Computed values

Formula; System; Theory; Remark; ΔBE(Ru 3d5/2) vs. the substrate peak [eV]
bare RuAl (110) substrate; "surface Ru atom (bonded to 6 Al and 4 Ru, and to Ti of the adsorbate; 0.1 Å below the adsorbate-free surface's top heavy atom) beside reacted TiCl4 (split into Cl3Ti (on Al and Ru) and Cl (on Al and Ru)), coverage 1.00 per nm²"; RPBE ΔSCF on r2SCAN+rVV10 geometries; "its lab check passed, but had no case like this; other products may be lower"; 0.45